clean TiN(100) surface, surface Ti atom (bonded to 5 N, and to F of the adsorbate; 0.1 Å below the adsorbate-free surface's top heavy atom; one of 4 alike) beside the adsorbed product of the step WF5* → WF4* + F* (earlier: WF6 dissociates at its bond to F), areal coverage of 0.86 per square nanometer / RPBE ΔSCF on r²SCAN+rVV10 geometries (remark: its lab check passed, but had no case like this; its calibration, in a metal, may not carry over; the product may have lower forms) / core-level Ti 2p3/2 binding energy (from the Fermi level, calibrated to one measured line): 454.82 eV